Formula & Space group & System & Method & Remark & Result \\
\hline
WO$_3$ & P$\bar{4}$2$_1$m & - & mBJ & doubtful & hole eff. mass (directional harmonic avg.) 1.690 mₑ \\
YbHOSe & P2$_1$/m & - & r²SCAN & doubtful & hole eff. mass (directional harmonic avg.) 0.778 mₑ \\
CsLiSe & Cmcm & - & r²SCAN & - & hole eff. mass (directional harmonic avg.) 1.360 mₑ \\
BeP2 & P21/c & +1% biaxial strain in the (010) plane, other dimensions held & PBEsol & - & hole eff. mass (directional harmonic avg.) 0.421 mₑ; total energy per atom referenced to zero strain 2.029 meV/atom; direction-averaged in-plane stress σ$_{ip}$ (positive for tension) 2.071 GPa \\